Calculated properties

transition-state theory on RPBE with PBEsol's prefactor run on isolated Ni adatom at the B-type step (triangular microfacet) on Ru(0001) (remark: the same calculation in r2SCAN+rVV10 missed its lab check on barriers; the prefactor is assumed, and may be tenfold off) finished: interlayer mass-transport rate per path, exchange mechanism, downward, at 25 °C = 0.00055 s⁻¹, interlayer mass-transport rate per path, exchange mechanism, downward, at 100 °C = 0.82 s⁻¹, interlayer mass-transport rate per path, exchange mechanism, downward, at 250 °C = 3400 s⁻¹, interlayer mass-transport rate per path, exchange mechanism, downward, at 400 °C = 340000 s⁻¹